We ran HSE06 on the rhombohedral TaNi<sub>3</sub>(0001) surface in R-3m, no. 166 (6.4 Å film) and found that its vacuum work function is 4.97 eV.
When monoclinic Pb<sub>2</sub>Cd<sub>2</sub>Sn<sub>4</sub>TeS<sub>7</sub> in Cm, no. 8 is calculated with PET-OMat-S (machine-learned potential), the Hill-averaged shear modulus G<sub>H</sub> is 11.73 GPa, the Young's modulus (Voigt–Reuss–Hill average) is 30.37 GPa, the maximum zone-centre phonon frequency ω<sub>max</sub> of the modelled cell is 241.4 cm^-1, the mixing enthalpy with respect to Imma PbCdSn<sub>2</sub>Te<sub>4</sub> and Imma PbCdSn<sub>2</sub>S<sub>4</sub> is -2.374 meV per atom, the Poisson's ratio (Voigt–Reuss–Hill average) is 0.294 and the polycrystalline longitudinal elastic wave velocity v<sub>l</sub> is 2.672 km/s.
We ran HSE06 on the orthorhombic BaAu(100) surface in Pnma, no. 62 (16.5 Å film) and found that its calculated E<sub>g</sub> is 0.00 eV.
When a neutral In antisite on the Ga site (In<sub>Ga</sub>) (site 3 of 3) in orthorhombic InGaAsSb in Pmm2, no. 25 (24-atom cell) is calculated with HSE06, the calculated widest gap in the density of states around E<sub>F</sub> is 0.247 eV and the calculated energy gap between occupied and unoccupied states is 0.247 eV.